At the HSE06, on the structure from r²SCAN+rVV10 level, Be2Si2As3P [C2] shows an electronic permittivity in HSE06 of 9.11.
According to r²SCAN+U, CrIn3O6 [R-3] (remark: the magnetic order is undecided) has a net magnetic moment of 0.00 μB/atom.
According to DFT (r2SCAN), the SnMg2GeN4 (010) surface [Pmn21] has an ionization energy of 4.86 eV.
According to r²SCAN+U with independent particles and r²SCAN+U's gap, where absorption reaches 1 per μm, spinel Cu2GeO4 [I41/amd] has a photon energy at which absorption reaches 1 per μm of 2.42 eV.
At the r²SCAN+rVV10 level, Zn5Al2S8 [I-4m2] shows a net magnetic moment of 0.00 μB/atom.
At the r²SCAN+rVV10 level, Na2GeO6H6 [P-3] shows a net magnetic moment of 0.00 μB/atom.
At the hybrid DFT (HSE06) level, ZrMgN2 [R-3m] shows a calculated least direct gap of 3.18 eV.
At the r²SCAN+rVV10, harmonic level, Bi3PrSe6 [P21/m] shows a lowest phonon among the waves that double the cell (negative if imaginary) by r2SCAN of 14 cm⁻¹, a highest phonon at Γ without the LO shift by r2SCAN of 193 cm⁻¹, a lowest optical phonon at Γ (negative if imaginary) by r2SCAN of 26 cm⁻¹, a mean phonon frequency by r2SCAN of 109 cm⁻¹, a zero-point energy by r2SCAN of 20.2 meV per atom and a ratio of the lowest phonon gap's upper edge to its lower by r2SCAN with dispersion forces (1 if there is no gap) of 1.